{"compound": "KMgAlP2", "space_group": "C2/m", "method": "LAK", "E_hull (compound itself excluded from the hull) [meV atom⁻¹]": 34}
{"compound": "CdFe2S4", "space_group": "Pban", "method": "r2SCAN", "enthalpy of formation [eV per atom]": -0.53}
{"compound": "AlVMo2O6", "space_group": "R-3", "method": "r²SCAN+U", "enthalpy of formation [eV per atom]": -2.42}
{"compound": "CaP2N4", "space_group": "P21", "method": "G0W0 from r²SCAN", "calculated smallest vertical QP gap minus fundamental QP gap (G₀W₀ without e–h interaction) [eV]": 0.08}
{"compound": "KCuF4", "space_group": "Cmc21", "method": "HSE06+D3", "site magnetic moment (max.) [μ_B]": 1.24, "Js [T]": 0.00, "energy gain of the FM state over the most stable alternative spin configuration [meV per magnetic atom]": -119}
{"compound": "MnWMoO7", "space_group": "R3", "method": "r²SCAN+U", "enthalpy of formation [eV per atom]": -2.05}
{"compound": "MnTiO4", "space_group": "P21/m", "method": "r²SCAN+U", "calculated density [g/cm3]": 4.30, "E_hull (compound itself excluded from the hull) [meV atom⁻¹]": 38}
{"compound": "Rb2U3O10", "space_group": "I4/mmm", "method": "r2SCAN", "calculated density [g/cm3]": 7.55, "E_hull (compound itself excluded from the hull) [meV atom⁻¹]": 146, "crystal binding energy relative to isolated atoms [eV per atom]": 6.05}
{"compound": "BaBiO2F", "space_group": "P4/nmm", "method": "r²SCANh", "calculated smallest direct gap [eV]": 2.50, "calculated density [g/cm3]": 6.99, "E_hull (compound itself excluded from the hull) [meV atom⁻¹]": 120}
{"compound": "EuRh2P2", "space_group": "I4/mmm", "method": "r2SCAN", "V/N [Å³/atom]": 17.6}
{"compound": "CsAuO2", "space_group": "Cmcm", "method": "r2SCAN", "net magnetic moment μ [μB per atom]": 0.00}
{"compound": "CaMgPb", "space_group": "F-43m", "method": "r2SCAN", "V/N [Å³/atom]": 31.0}
{"compound": "LuIrAl", "space_group": "Pnma", "method": "PBE", "V/N [Å³/atom]": 18.6}
{"compound": "Cs2FeAlO4", "space_group": "Pmn21", "method": "PBE", "V/N [Å³/atom]": 18.4}
{"compound": "Ta4CN3", "space_group": "P63/mmc", "method": "r2SCAN", "calculated density [g/cm3]": 14.89, "E_hull (compound itself excluded from the hull) [meV atom⁻¹]": 50, "crystal binding energy relative to isolated atoms [eV per atom]": 7.87, "Fermi-level density of states [per eV per atom]": 0.21}
{"compound": "VOIBr6", "space_group": "P-1", "method": "r²SCAN+D4", "net magnetic moment μ [μB per atom]": 0.00}